- monoclinic TiNbGe2Si2 (C2, #5), under +2.25% shear between [010] and [100]: PBEsol mean NN distance 2.575 angstrom, shortest bond length from Ti to its first coordination sphere 2.596 angstrom, longest Ti–neighbour distance in the first coordination sphere 3.320 angstrom
- trigonal GaAlBAs3 (P3m1, #156): PBE E_f -0.1 eV per atom
- AlZr2NbO8 (I-4), -3% uniaxial strain along [001]: HSE06@PBE calculated smallest valence-to-conduction band gap at the same k-point 4.990 eV
- triclinic ordered Zn0.25Cd0.75S (P1, #1): PBEsol atomic volume 23 Å3/atom